DFT results

According to HSE06 ΔSCF, a Hf atom (bonded to 6 O at 1.97 to 2.53 Å; 1.9 Å from the defect's centre; 1.1 Å into the amorphous HfO2 from the SiO2/HfO2 interface nearest the channel's upper face) at an O vacancy (charge 0; 0.9 Å into the amorphous HfO2 from the SiO2/HfO2 interface nearest the channel's upper face) in a stack of HfO2/SiO2 on Si(110) (remark: atoms' shifts narrowly missed their lab check; one small model of the interface; without the defect, a final state kept from drawing electrons into an empty level; a final state kept from drawing electrons into an empty level; the frozen core made Hf's shifts 21% too large in test molecules) has a ΔBE (Hf 4f, same atom, with defect minus without) of -0.51 eV.

According to HSE06 ΔSCF, a Hf atom (bonded to 5 O at 1.99 to 2.29 Å and 1 Si at 3.15 Å; 3.2 Å from the defect's centre; 2.3 Å into the amorphous HfO2 from the interface) at a Si dangling bond (backed by three Si) (charge -1; 0.3 Å into the Si from the interface) in a stack of HfO2 film on the Si(001) substrate (remark: atoms' shifts narrowly missed their lab check; one small model of the interface; the frozen core made Hf's shifts 21% too large in test molecules) has a ΔBE (Hf 4f, same atom, with defect minus without) of -0.33 eV.

According to r2SCAN ΔSCF, La on Hf's site next to S on O's site in monoclinic HfO2 (space group P21/c) (charge -1, on the O site with 3 Hf at 2.04 to 2.14 Å, atom: Hf with 6 O at 2.06 to 2.23 Å and 1 S at 2.42 Å, 2.4 Å from the defect) (remark: such values missed their lab check, which had only other elements; the frozen core may make Hf's shifts 10 to 20% too large) has a Hf 4f core-level shift relative to the perfect crystal of -0.48 eV, a Hf 4f BE shift due to initial-state effects, relative to the perfect lattice of -0.30 eV and a final-state relaxation contribution to the Hf 4f BE shift from the perfect-lattice value of -0.18 eV.

According to PBEsol ΔSCF on HSE06 geometries, a Hf atom (bonded to 6 O at 2.08 to 2.19 Å; 2.2 Å from the defect's centre; 3.5 Å into the orthorhombic Hf0.5Zr0.5O2 from the interface) at an O vacancy (charge +1; spin moment 1 μB; 4.5 Å into the orthorhombic Hf0.5Zr0.5O2 from the interface) in a stack of orthorhombic Hf0.5Zr0.5O2(100) on amorphous SiO2 (remark: atoms' shifts narrowly missed their lab check; one small model of the interface; the alloy is an ordered stand-in; the mean of any spin-split line; includes a move of the unpaired electrons, which photoemission may not show; the frozen core made Hf's shifts 21% too large in test molecules) has a ΔBE (Hf 4f, same atom, with defect minus without) of -0.07 eV.

At the PBEsol ΔSCF on r2SCAN geometries level, a pair made of substitutional Hf on the Ga site and substitutional C on the O site (Hf(Ga)–C(O)) in beta-gallium(III) oxide (charge -1, on the Ga site with 6 O at 1.94 to 2.08 Å and the O site with 4 Ga at 1.87 to 2.08 Å, atom: Hf with 5 O at 2.00 to 2.25 Å and 1 C at 2.10 Å, part of the defect) (remark: such values missed their lab check, which had only other elements; the frozen core may make Hf's shifts 10 to 20% too large) shows a Hf 4f XPS chemical shift vs. Hf on the Ga site (q = +1) of -1.76 eV.

According to HSE06 ΔSCF, a Hf atom (bonded to 5 O at 1.94 to 2.21 Å; 2.7 Å from the defect's centre; 1.3 Å into the monoclinic HfO2 from the interface) at interstitial H (charge +1; 0.5 Å into the amorphous SiO2 from the interface) in a stack of m-HfO2(001)/a-SiO2 heterostructure (remark: atoms' shifts narrowly missed their lab check; one small model of the interface; the frozen core made Hf's shifts 21% too large in test molecules) has a Hf 4f XPS chemical shift from the mean line inside the monoclinic HfO2 layer of the defect-free stack of 1.08 eV.

At the r2SCAN ΔSCF on HSE06 geometries level, a Hf atom (bonded to 6 O at 1.98 to 2.30 Å; 3.4 Å from the defect's centre; at the interface) at an O vacancy with added 2 H (charge +4; 0.7 Å into the amorphous HfO2 from the interface) in a stack of amorphous HfO2/amorphous In3GaZn2O8 heterostructure (remark: atoms' shifts narrowly missed their lab check; one small model of the interface; includes a wider rearrangement of the stack; the passivant doesn't stay bonded at the defect; the frozen core made Hf's shifts 21% too large in test molecules) shows a ΔBE (Hf 4f, same atom, with defect minus without) of 0.65 eV.

At the r2SCAN ΔSCF level, a Hf atom (bonded to 5 O at 1.94 to 2.25 Å and 1 H at 2.21 Å; bonded to the added H; 3.0 Å into the monoclinic HfO2(010) from the electrode's outer plane) at H on O's site (2.0 Å into the monoclinic HfO2(010) from the electrode's outer plane) in a stack of m-HfO2(010) with TiN(001) top and bottom electrodes and 3.7 additional O atoms per nm² (remark: atoms' shifts narrowly missed their lab check; one small model of the interface; a final state screened by an electron from the metal, up to 1 eV under the poorly screened one; the shift's zero is unsure by a few tenths of an eV; the frozen core made Hf's shifts 21% too large in test molecules) shows a ΔEB(Hf 4f) with respect to the mean EB 3 to 5.5 Å from the metal in monoclinic HfO2(010) without the defect of -0.16 eV.